{"formula": "BiOBr", "sg": "Pnma", "xc": "HSE06+D3", "heat of formation [eV per atom]": -1.09, "observed": "BiOBr (P4/nmm): formation enthalpy -297 kJ/mol"}
{"formula": "NaInS2", "sg": "I-42d", "xc": "G0W0 from r2SCAN (with r2SCAN's spin-orbit coupling added)", "theoretical lowest direct G₀W₀ quasiparticle gap including SOC [eV]": 3.65, "theoretical G0W0+SOC direct–fundamental gap difference [eV]": 0.00}